Calculated properties

Formula, Space group, Functional, Average distance from Ga to its 8 nearest neighbors [Å]
Ta3Fe3Ni3Al2Ga, "Imm2, no. 44", DFT (r2SCAN), 2.588